Formula  Symmetry  Theory  Result  experiment
KBiF4  P2_1/m  r²SCAN  density 5.91 g/cm³; energy above competing phases 23 meV/atom; cohesive energy 3.88 eV/atom  -
MgZr6CdAl2  Cmmm  r²SCAN  density 5.81 g/cm³; energy above competing phases 28 meV/atom; cohesive energy 4.67 eV/atom; states at Fermi level 0.69 per eV per atom  -
NaSr2Ge2N2  P2_1/m  r²SCAN+rVV10  density 4.07 g/cm³; cohesive energy 3.84 eV/atom; states at Fermi level 0.186 per eV per atom  -
cubic DyH2  -  r²SCAN  density 7.86 g/cm³; states at Fermi level 0.21 per eV per atom  density 7.76 g/cm³ (fluorite)
CsNbWO6  Cc  r²SCAN  density 5.92 g/cm³; energy above competing phases -43 meV/atom; cohesive energy 6.20 eV/atom  -
LiPt3BeZn  P4mm  r²SCAN  density 14.67 g/cm³; energy above competing phases 47 meV/atom; cohesive energy 4.63 eV/atom; states at Fermi level 0.129 per eV per atom  -
ZrTi3Hg5  I4mm  PBEsol  density 12.14 g/cm³; states at Fermi level 0.92 per eV per atom  -
Sr2SnGeO6  I4/m  r²SCAN  density 6.35 g/cm³; energy above competing phases 45 meV/atom; cohesive energy 5.23 eV/atom  -
Ba2Pd  R-3m  r²SCAN+rVV10  density 4.72 g/cm³; energy above competing phases -5 meV/atom; cohesive energy 3.38 eV/atom; states at Fermi level 0.44 per eV per atom  -
LaMgNiAgIn2  Cmcm  r²SCAN  density 6.98 g/cm³; energy above competing phases 117 meV/atom; cohesive energy 3.30 eV/atom; states at Fermi level 0.67 per eV per atom  -
NbWB2  Amm2  r²SCAN  density 11.44 g/cm³; energy above competing phases -11 meV/atom; cohesive energy 7.33 eV/atom; states at Fermi level 0.36 per eV per atom  -
La6IrIn2  P-62m  PBEsol  density 7.78 g/cm³; states at Fermi level 1.21 per eV per atom  -
K4ZrTiO6  Cm  r²SCAN  density 3.21 g/cm³; cohesive energy 5.23 eV/atom  -
Li2CaGeO4  I-42m  r²SCAN+rVV10  density 3.71 g/cm³; energy above competing phases -23 meV/atom; cohesive energy 5.11 eV/atom  -
SrCaGa2Si2  P-6m2  r²SCAN  density 3.94 g/cm³; energy above competing phases 4 meV/atom; cohesive energy 3.69 eV/atom; states at Fermi level 0.39 per eV per atom  -
KPd3Bi4  P-3m1  r²SCAN+rVV10  density 9.33 g/cm³; energy above competing phases 35 meV/atom; cohesive energy 3.37 eV/atom; states at Fermi level 0.42 per eV per atom  -